DFT results

## BaNi2Ge (P63/mmc), (10-10) surface, 7.1 Å film
r2SCAN results
mean distance to the nearest neighbour: 2.498 Å
distance between the film's outermost nuclei: 5.955 Å
shortest distance between two atoms: 2.316 Å

## ZnAgPd3 (No. 12), V_Ag (q = 0), 30-site supercell, all Δμ = 0 relative to the elemental phases
r²SCAN+D3(BJ) results
formation energy: 1.64 eV

## K2HOBr (No. 11), (1 0 0) facet, 12.6 Å thin film
PET-MAD-S 1.6 (machine-learned potential) results
surface energy: 0.22 J/m2

## Cu2ZnSnS4 (I-4), Ni substituting for Zn, 1 in 4
MACE-MPA-0 (machine-learned potential) results
substitution energy: 1.06 eV